{"compound": "BiPO4(001)", "space_group": "Cmcm", "system": "7.2 Å film", "method": "DFT (PBEsol)", "surface energy [J/m2]": 0.4}
{"compound": "SnGa4Ba(11-20)", "space_group": "P3m1", "system": "7.1 Å film", "method": "PET-OMat-S (machine-learned potential)", "surface energy [J/m2]": 0.3}
{"compound": "L12 FePd3(111)", "system": "9.0 Å film", "method": "LDA (VWN)", "remark": "doubtful: it includes the strain energy of another functional's geometry", "surface energy [J/m2]": 1.9}
{"compound": "TiZrSi2(010)", "space_group": "Pmc21", "system": "10.3 Å film", "method": "DFT-LDA", "remark": "doubtful: it includes the strain energy of another functional's geometry", "surface energy [J/m2]": 2.8}
{"compound": "O3-NaTiO2", "space_group": "R-3m", "system": "(11-20) surface, 4.5 Å film", "method": "DFT (PBE)", "surface energy [J/m2]": 1.0}
{"compound": "WTa(010)", "space_group": "Cmmm", "system": "6.9 Å film", "method": "DFT (PBE)", "surface energy [J/m2]": 2.8}
{"compound": "L10 FeNi", "space_group": "P4/mmm", "system": "(110) surface, 8.7 Å film", "method": "PW91", "remark": "doubtful: it includes the strain energy of another functional's geometry", "surface energy [J/m2]": 2.3}
{"compound": "LuF3", "space_group": "P-3m1", "system": "(10-10) surface, 13.4 Å film", "method": "DFT (PBEsol)", "surface energy [J/m2]": 0.3}
{"compound": "CaCu2Si2", "space_group": "I4/mmm", "system": "(100) surface, 8.1 Å film", "method": "DFT-LDA", "remark": "doubtful: it includes the strain energy of another functional's geometry", "surface energy [J/m2]": 1.5}
{"compound": "GaCaGeH(11-20)", "space_group": "P3m1", "system": "8.3 Å film", "method": "optB86b-vdW", "remark": "doubtful: it includes the strain energy of another functional's geometry", "surface energy [J/m2]": 0.9}
{"compound": "pyrite-type CdS2(001)", "system": "6.3 Å film", "method": "PBE+rVV10L", "remark": "doubtful: it includes the strain energy of another functional's geometry", "surface energy [J/m2]": 0.3}
{"compound": "Hg2SeTe(110)", "space_group": "Pmc21", "system": "11.6 Å film", "method": "r2SCAN+rVV10", "remark": "doubtful: it includes the strain energy of another functional's geometry", "surface energy [J/m2]": 0.2}